First-principles data

* Ru(0001) with a quarter monolayer of atomic oxygen adsorbed at hcp hollows in a (2×2) arrangement, C atom (in CH3; bonded to 3 H, and to Ru of the surface; one of 2 alike) of reacted GaMe3 (split into CH3Ga (on Ru) and 2 × CH3 (on Ru)), coverage 0.99 × 10¹⁴ cm⁻²: RPBE ΔSCF on r2SCAN+rVV10 geometries (remark: its lab check passed, but had no case like this; other products may be lower) EB(C 1s) (EF = 0, calibrated to one experimental line) 282.55 eV
* a-InGaZnO4 with OH coverage of 6.9 nm⁻², C atom (bonded to 2 H, O and C; one of 4 alike) of intact adsorbed Si(OEt)4, coverage 0.86 × 10¹⁴ cm⁻²: r2SCAN ΔSCF on r2SCAN+rVV10 geometries (remark: its lab check passed, but had no case like this; one small patch, and a learned potential made the glass; the surface is metastable, as it has a lower form; partly dissociated, with a bond stretched by over 18%; a bond of the surface opens) C 1s binding energy (referenced to the vacuum level of the adsorbate-free surface, calibrated to one measured line) 290.97 eV
* β-Si3N4(0001) termination carrying 6.0 NH2 + 6.0 NH per nm², C atom (bonded to O and 2 C) of intact adsorbed hexafluoroacetylacetone (enol), coverage 0.67 × 10¹⁴ cm⁻²: r2SCAN ΔSCF on r2SCAN+rVV10 geometries (remark: its lab check passed, but had no case like this; at best metastable, as a reacted form is lower) C 1s binding energy (referenced to the vacuum level of the adsorbate-free surface, calibrated to one measured line) 290.20 eV
* α-cristobalite SiO2(101) with 4.9 single silanols per nm², C atom (in C8H21HfN2O2; bonded to 2 H, N and C; one of 2 alike) of the adsorbed product of the step O-Hf(NEtMe)3* + glycol → O-Hf(NEtMe)2(OCH2CH2OH)* + HNEtMe (earlier: Hf(NEtMe)4 binds at O-H and loses NEtMe as HNEtMe), coverage 0.61 per nm²: HSE06 ΔSCF on r2SCAN+rVV10 geometries (remark: its lab check passed, but had no case like this; the product may have lower forms) C 1s binding energy (referenced to the vacuum level of the adsorbate-free surface, calibrated to one measured line) 290.86 eV
* a-HfO2 with OH coverage of 6.7 nm⁻², C atom (bonded to O and 2 C; one of 2 alike) of intact adsorbed acetylacetone (enol), coverage 0.84 × 10¹⁴ cm⁻²: HSE06 ΔSCF on r2SCAN+rVV10 geometries (remark: its lab check passed, but had no case like this; one small patch, and a learned potential made the glass; less sure, as electrons probably drifted into a level that the hole pulls down) C 1s binding energy (referenced to the vacuum level of the adsorbate-free surface, calibrated to one measured line) 292.59 eV
* clean Si(100)-p(2×2) surface with asymmetric dimers, C atom (in C4H10AlO; bonded to 3 H and C; one of 2 alike) of reacted AlMe2(OiPr) (split into C4H10AlO (on Si) and CH3 (on Si)), coverage 0.85 × 10¹⁴ cm⁻²: PBEsol ΔSCF on r2SCAN+rVV10 geometries (remark: its lab check passed, but had no case like this; other products may be lower) C 1s binding energy (referenced to the vacuum level of the adsorbate-free surface, calibrated to one measured line) 290.32 eV
* gaseous trimethylbismuth (BiMe3), C atom (bonded to 3 H and Bi; one of 3 alike), molecule in isolation: RPBE ΔSCF on r2SCAN+rVV10 geometries (remark: its lab check passed, but lacked some of these elements) C 1s BE (vs. E_vac, one-point calibration to experiment) 289.45 eV, C 1s XPS peak shift in binding energy, referenced to C with 4 bonded H neighbours in CH4 vapour -1.39 eV
* a-Al2O3 with OH coverage of 7.2 nm⁻², C atom (bonded to 3 H and O) of intact adsorbed SiMe3(OMe), coverage 0.90 × 10¹⁴ cm⁻²: PBEsol ΔSCF on r2SCAN+rVV10 geometries (remark: its lab check passed, but had no case like this; one small patch, and a learned potential made the glass; the surface is metastable, as it has a lower form) C 1s binding energy (referenced to the vacuum level of the adsorbate-free surface, calibrated to one measured line) 292.02 eV